Computed values

## Sc3Si6N11 (No. 100)
DFT-PBEsol results
density: 3.358 g/cm³
average nearest-neighbour interatomic distance: 1.781 Å
lattice parameter a: 9.695 Å
unit-cell parameter c: 4.814 Å
mean first-shell distance ⟨R⟩ for the Sc site: 2.329 Å

## Mg2SiGeO6 (No. 146)
DFT-r2SCAN results
density: 4.477 g/cm³
average nearest-neighbour interatomic distance: 1.849 Å
lattice parameter a: 4.913 Å
unit-cell parameter c: 13.06 Å
average distance from the Si site to its 6 nearest neighbors: 1.813 Å